Task: estimate the DFT-PBEsol result for In GB diffusion in bcc Mo (along the Σ3(112)[1-10] STGB) (remark: the same calculation in r2SCAN missed its lab check).
Answer: migration barrier of the pair of substitutional In and a vacancy on Mo sites (along [1-10]) 1.64 eV and migration barrier of the pair of substitutional In and a vacancy on Mo sites (along [11-1]) 1.38 eV